First-principles data

Within RPBE, Ru substituting for Co at the Σ11 (113)[1-10] symmetric tilt grain boundary in fluorite CoSi2 (1.07 solute atoms per nm²) (remark: not checked against measurements) is found to have a segregation energy from the same sort of site in bulk CoSi2 (negative if bound) (most stable site) of -1.22 eV.
Within CCSD(T)//ωB97X-D3(BJ), the exchange reaction RhCl3(g) + Si2H6(g) → RhHCl2(g) + SiH3SiH2Cl(g) (remark: not checked against measurements; a ground state's spin is unsure; its basis overbinds saddles with such heavy atoms, so the barrier is probably too low) is found to have an activation enthalpy at 298 K (from separated reactants, triplet path) of -59.4 kJ/mol.
the gas-phase dissociation PO2Cl → PO2 + Cl was studied in PBE0-D3(BJ)//ωB97X-D3(BJ) (remark: not checked against measurements), where its bond dissociation energy at 0 K equals 3.48 eV.
Within RPBE//rev-vdW-DF2, the H-transfer step from adsorbed CH3CH2OH to the W(110) surface, CH3CH2OH* → CH3CHOH* + H* (remark: not checked against measurements) is found to have a reaction energy (each species adsorbed separately) of -0.24 eV.
Within rev-vdW-DF2, solid In(iPr-amd)3 (molecular crystal, space group R3, 1 formula unit per primitive cell, an ordered model of a disordered crystal) is found to have a mean In-N bond length of 2.275 Å, a shortest intermolecular C-H contact of 2.82 Å, a shortest intermolecular H-H contact of 2.28 Å and a shortest intermolecular C-C contact of 3.44 Å.
gaseous La(vinyl)Cl2 (name: dichloro(vinyl)lanthanum) was studied in ωB97M-V//ωB97X-D3(BJ) (remark: not checked against measurements), where its vertical ionization energy equals 9.55 eV, its adiabatic ionization energy (the cation is rearranged) equals 8.30 eV, its vertical electron affinity equals 0.81 eV, its adiabatic electron affinity equals 0.97 eV and its anion vertical detachment energy equals 1.11 eV.
CH4* → CH3* + H* on Ru(0001) precovered with 5.9 I/nm² (surface cell area 1.02 nm²) was studied in rev-vdW-DF2, where its C-H distance in the transition state (breaking bond) equals 1.58 Å, its magnitude of the transition state's imaginary frequency (rigid slab) equals 918 cm-1, its net Bader charge on the adsorbate in the transition state equals -0.18 e and its zero-point correction to the forward barrier equals -0.12 eV.
H_i at the (113) twin boundary in TiSi2 (C54) (2.79 nm⁻² solute, setting a < b < c) was studied in PBEsol + Landauer transport (remark: the same calculation in r2SCAN missed its lab check on pure metals' clean boundaries; may not be converged), where its specific resistance added to the clean boundary's equals 0.21 fΩ m², its specific resistance equals 1.86 fΩ m², its mean electron reflection probability equals 52.8 % and its Landauer conductance per area equals 0.2832 ×10¹⁵ S/m².
Within HSE06 ΔSCF on r2SCAN geometries, C on S's site next to a vacancy of W in 2H-WS2 (space group P63/mmc) (2H polytype, at the measured lattice, charge -2, atom: W with 1 C at 2.25 Å and 5 S at 2.37 to 2.49 Å, 2.2 Å from the defect) (remark: such values missed their lab check, which had only other elements) is found to have a core-level W 4f binding-energy shift (relative to the perfect crystal) of -0.89 eV.
a Ga dangling bond (backed by three N) near the interface of Si3N4 on the polar faces of GaN (0.6 Å into the GaN from interface 1, the Ga face, (0001), of GaN against Si3N4, total charge +1, reaction: Ga-H + H on an anion → bare Ga + H2) was studied in HISS (remark: one path at one site in one model; not checked against measurements), where its energy of the initial state relative to the neutral dangling bond alone, H2 in the gas and a hole at the valence edge of GaN equals -4.08 eV, its energy of the transition state relative to the neutral dangling bond alone, H2 in the gas and a hole at the valence edge of GaN equals -2.62 eV and its energy of the final state relative to the neutral dangling bond alone, H2 in the gas and a hole at the valence edge of GaN equals -3.08 eV.
The reaction N-H* + SiH2Cl2 → N-SiHCl2* + H2 (first ligand exchange) on β-Si3N4(0001) with 6.0 NH2 and 6.0 NH per nm² (1.50 nm² cell) was studied in HSE06-D3(BJ)//r2SCAN+rVV10 (remark: other bonds change too), where its calculated gap of the thin slab with its surface states (after the step, with any gaseous product gone) equals 4.50 eV, its highest occupied level of the slab (after the step, with any gaseous product gone, relative to vacuum) equals -5.41 eV and its lowest unoccupied level of the slab (after the step, with any gaseous product gone, relative to vacuum) equals -0.91 eV.
A Zn atom (bonded to 3 O and 1 H; to 4 O without the defect; 1.78 Å from the defect) at an O vacancy holding one H (charge +1; as H on metal; the missing O was bonded to 2 Ga and 1 Zn; nearest metals Ga at 1.9 Å, Zn at 1.9 Å, Ga at 2.4 Å, Ga at 2.4 Å and Ga at 3.4 Å) in non-crystalline In–Ga–Zn oxide with [In]:[Ga]:[Zn] = 2:1:1 was studied in r2SCAN (remark: such values missed their lab check; a learned potential made the glass; the sign means little, as η is near 1), where its quadrupole coupling C_Q of ⁶⁷Zn equals -17.1 MHz and its field-gradient asymmetry η equals 0.97.
Within rev-vdW-DF2, substitutional Cu on one Si site 4.4 Å below the Si-terminated (112) surface of tetragonal MoSi2 (remark: this method missed its lab check on pure metals) is found to have a substitution energy (Cu taken from solid Cu, Si returned to solid Si) of 1.69 eV.
An In atom (bonded to 5 O; to 6 O without the defect; 2.59 Å from the defect) at an O vacancy holding one H (charge +1; as H on metal; the missing O was bonded to 2 In, 1 Ga and 1 Zn; nearest metals Ga at 1.8 Å, In at 2.2 Å, In at 2.6 Å, Zn at 3.6 Å and Zn at 3.7 Å) in amorphous InGaZnO4 of low density (5.53 g/cm³) was studied in r2SCAN (remark: such values missed their lab check, which had only other elements; a learned potential made the glass; includes a lasting rearrangement of the glass), where its quadrupole coupling C_Q of ¹¹⁵In equals -209 MHz and its field-gradient asymmetry η equals 0.80.
an isolated pair of neutral Ga and Kr atoms (lowest electronic state found, relative to the separate atoms) was studied in scalar-relativistic r2SCAN (remark: not checked against measurements), where its interaction energy (1.2 Å apart) equals 57.78 eV, its interaction energy (1.3 Å apart) equals 39.38 eV, its interaction energy (1.4 Å apart) equals 26.99 eV, its interaction energy (1.5 Å apart) equals 18.60 eV, its interaction energy (1.6 Å apart) equals 12.90 eV and its interaction energy (1.8 Å apart) equals 6.335 eV.
the gas-phase reaction BH2(NHMe) → BH2 + NHMe was studied in a collision-limit estimate on ωB97M(2)//PBE0-D3(BJ) (remark: not checked against measurements), where its log10 of an upper bound on the high-pressure rate constant in s⁻¹ (200 °C) equals -44.9, its log10 of an upper bound on the high-pressure rate constant in s⁻¹ (300 °C) equals -33.7 and its log10 of an upper bound on the high-pressure rate constant in s⁻¹ (400 °C) equals -25.9.